Computed values

According to BEEF-vdW, a (001) film of Mn3Co2 (about 9 Å thick ({11-21} on the underlying hexagonal axes), with Fe for the outermost Co) (remark: doubtful) has an electronic DOS in a window of about ±0.2 eV centered on the Fermi energy of 1.447 states/eV per atom, a spin polarisation near the Fermi level of -5.65 % and a maximum atom-resolved spin moment of 2.961 μ_B. According to vdW-DF, Ca3Ag6Sn4Si2 [C2/m] (remark: doubtful: it includes the strain energy of another functional's geometry) has an enthalpy of formation of -0.17 eV/atom. At the MACE-MPA-0+D3(BJ) (machine-learned potential) level, a (11-20)-oriented surface of rhombohedral AsLaSSr [R3m] (film thickness 6.5 Å) shows an E_surf of 1.18 J m⁻². According to PBEsol+SOC, a (100)-oriented surface of tetragonal FeNbNi2 [I4/mmm] (film thickness 5.4 Å) has a work function φ of 4.48 eV. According to r²SCAN+rVV10, Pb substituting for Tl in Na2AgTlF6 [R3] (1 in 4) has a cell spin magnetic moment of 1 μ_B and a maximum atom-resolved spin moment of 0.211 μ_B. According to r²SCAN+rVV10, a Br substitutional on Se (Br_Se) (site 3 of 3) in monoclinic BSc6Se5 [C2/m] (1 in every 15 substituted) has an electronic DOS in a window of about ±0.4 eV centered on the Fermi energy of 0.440 states/eV per atom. At the DFT-PBEsol level, the (11-20) surface of PdAuNiSn2 [P3m1] (8.7 Å film) shows an E_surf of 0.96 J m⁻². According to DFT-PBEsol, orthorhombic As2Sc3Se [Immm] has a cell volume per atom of 19.8 Å³/atom. According to r²SCAN+D3(BJ), a 2D sheet of orthorhombic S4SnTe [Pmn21] (3-layer stack) has an energy of cleavage of 0.31 J m⁻². According to DFT (r2SCAN), the (100) surface of In4AlP2Sb3 [C2] (19.5 Å film) has a calculated energy gap of 1.12 eV. At the DFT (r2SCAN) level, monoclinic In2O4Sr [P21/m] shows an enthalpy of formation of -2.21 eV/atom. At the MACE-MPA-0+D3(BJ) (machine-learned potential) level, triclinic ordered Sn0.25Ge0.5Si0.25Te1.25S0.75 [P1] shows a G_VRH of 12.15 GPa, a modulus of elasticity (Hill average) of 31.77 GPa, a maximum zone-centre phonon frequency ω_max of the modelled cell of 447.4 cm-1, a formation energy referenced to the P-4 phases of SnGe2SiTe8 and SnGe2SiS8 of 8.790 meV/atom, a Voigt-Reuss-Hill Poisson ratio ν_VRH of 0.308 and a v_L (polycrystal) of 3.008 km s⁻¹.